DFT results

ScRhGaAl4 (No. 123) was studied in DFT-PBEsol, where its elastic stiffness c33 equals 199.2 GPa, its elastic stiffness c44 equals 69.44 GPa, its Poisson's ratio from the Hill-averaged bulk and shear moduli equals 0.240, its polycrystalline longitudinal sound velocity equals 6.496 km s⁻¹, its transverse sound velocity vt of the polycrystalline aggregate equals 3.801 km s⁻¹ and its ΘD (elastic) equals 492.1 K.
Within DFT-r2SCAN, Sc3C2 (No. 164) is found to have an elastic stiffness c33 of 91.85 GPa, an elastic stiffness c44 of 13.35 GPa and a Poisson's ratio from the Hill-averaged bulk and shear moduli of 0.281.
Ti3Pd5 (P4/mmm) was studied in DFT-PBEsol, where its elastic stiffness c33 equals 292.6 GPa, its elastic stiffness c44 equals 66.58 GPa and its Poisson's ratio from the Hill-averaged bulk and shear moduli equals 0.388.
Within DFT-PBEsol, Zr2CoPtCu2In2 (No. 115) (on the lattice of Zr2CoPtCu2Al2) is found to have an elastic stiffness c33 of 263.6 GPa, an elastic stiffness c44 of 98.27 GPa, a Poisson's ratio from the Hill-averaged bulk and shear moduli of 0.373, a polycrystalline longitudinal sound velocity of 5.244 km s⁻¹, a transverse sound velocity vt of the polycrystalline aggregate of 2.356 km s⁻¹ and a ΘD (elastic) of 321.8 K.
Hf3Ti3GeSi2 (P-62m) was studied in DFT-PBEsol, where its elastic stiffness c33 equals 207.8 GPa, its elastic stiffness c44 equals 113.9 GPa, its Poisson's ratio from the Hill-averaged bulk and shear moduli equals 0.247, its polycrystalline longitudinal sound velocity equals 5.580 km s⁻¹, its transverse sound velocity vt of the polycrystalline aggregate equals 3.236 km s⁻¹ and its ΘD (elastic) equals 416.4 K.
NaHF2 (No. 166) was studied in DFT-PBEsol, where its elastic stiffness c33 equals 95.02 GPa, its elastic stiffness c44 equals 6.16 GPa, its Poisson's ratio from the Hill-averaged bulk and shear moduli equals 0.355, its polycrystalline longitudinal sound velocity equals 4.746 km s⁻¹, its transverse sound velocity vt of the polycrystalline aggregate equals 2.247 km s⁻¹ and its ΘD (elastic) equals 328.0 K.
Within DFT-PBEsol, Mn2Fe3Co5 (No. 123) is found to have an elastic stiffness c33 of 343.6 GPa, an elastic stiffness c44 of 190.4 GPa, a maximum atom-resolved spin moment of 2.111 μB, a Poisson's ratio from the Hill-averaged bulk and shear moduli of 0.215, a polycrystalline longitudinal sound velocity of 6.602 km s⁻¹ and a transverse sound velocity vt of the polycrystalline aggregate of 3.978 km s⁻¹.
ScTa2Ga4 (No. 139) (on the lattice of ScV2Ga4) was studied in DFT-r2SCAN, where its elastic stiffness c33 equals 391.1 GPa, its elastic stiffness c44 equals 109.6 GPa, its Poisson's ratio from the Hill-averaged bulk and shear moduli equals 0.276, its polycrystalline longitudinal sound velocity equals 5.858 km s⁻¹, its transverse sound velocity vt of the polycrystalline aggregate equals 3.260 km s⁻¹ and its ΘD (elastic) equals 435.3 K.
Within DFT-HSE06, Ba5Bi2OSe (P4/mmm) (on the lattice of Ba5Bi2OTe) is found to have an elastic stiffness c33 of 51.88 GPa, an elastic stiffness c44 of 18.33 GPa, a Poisson's ratio from the Hill-averaged bulk and shear moduli of 0.230, a polycrystalline longitudinal sound velocity of 3.159 km s⁻¹, a transverse sound velocity vt of the polycrystalline aggregate of 1.870 km s⁻¹ and a ΘD (elastic) of 181.4 K.
Within DFT-PBEsol, Rb2CaMgSb2 (No. 115) is found to have an elastic stiffness c33 of 32.01 GPa, an elastic stiffness c44 of 8.47 GPa, a Poisson's ratio from the Hill-averaged bulk and shear moduli of 0.262, a polycrystalline longitudinal sound velocity of 3.188 km s⁻¹, a transverse sound velocity vt of the polycrystalline aggregate of 1.811 km s⁻¹ and a ΘD (elastic) of 181.0 K.
Mg3Y3AuSi2 (No. 189) was studied in DFT-r2SCAN, where its elastic stiffness c33 equals 126.1 GPa, its elastic stiffness c44 equals 74.74 GPa, its Poisson's ratio from the Hill-averaged bulk and shear moduli equals 0.212, its polycrystalline longitudinal sound velocity equals 5.503 km s⁻¹, its transverse sound velocity vt of the polycrystalline aggregate equals 3.326 km s⁻¹ and its ΘD (elastic) equals 393.0 K.
Within DFT-PBEsol, KNa2Cl3 (No. 164) is found to have an elastic stiffness c33 of 38.26 GPa, an elastic stiffness c44 of 17.32 GPa, a Poisson's ratio from the Hill-averaged bulk and shear moduli of 0.266, a polycrystalline longitudinal sound velocity of 4.338 km s⁻¹, a transverse sound velocity vt of the polycrystalline aggregate of 2.449 km s⁻¹ and a ΘD (elastic) of 279.0 K.
Ti4MgSiC2 (No. 187) was studied in DFT-HSE06, where its elastic stiffness c33 equals 258.0 GPa, its elastic stiffness c44 equals 64.12 GPa, its Poisson's ratio from the Hill-averaged bulk and shear moduli equals 0.225, its polycrystalline longitudinal sound velocity equals 7.996 km s⁻¹, its transverse sound velocity vt of the polycrystalline aggregate equals 4.763 km s⁻¹ and its ΘD (elastic) equals 652.2 K.
Within DFT-r2SCAN, Ru2CuAl3 (No. 123) is found to have an elastic stiffness c33 of 329.1 GPa, an elastic stiffness c44 of 109.3 GPa, a Poisson's ratio from the Hill-averaged bulk and shear moduli of 0.249, a polycrystalline longitudinal sound velocity of 6.770 km s⁻¹, a transverse sound velocity vt of the polycrystalline aggregate of 3.914 km s⁻¹ and a ΘD (elastic) of 547.4 K.
Within DFT-r2SCAN, Ti3Ni4 (No. 139) (on the lattice of Ti3Pd4) is found to have an elastic stiffness c33 of 23.99 GPa, an elastic stiffness c44 of 43.39 GPa, a Poisson's ratio from the Hill-averaged bulk and shear moduli of -0.132, a polycrystalline longitudinal sound velocity of 3.261 km s⁻¹, a transverse sound velocity vt of the polycrystalline aggregate of 2.437 km s⁻¹ and a ΘD (elastic) of 312.6 K.
Within HSE12s, TiZnGa (No. 194) is found to have an elastic stiffness c33 of 231.6 GPa, an elastic stiffness c44 of 88.29 GPa, a Poisson's ratio from the Hill-averaged bulk and shear moduli of 0.218, a polycrystalline longitudinal sound velocity of 5.927 km s⁻¹, a transverse sound velocity vt of the polycrystalline aggregate of 3.558 km s⁻¹ and a ΘD (elastic) of 472.9 K.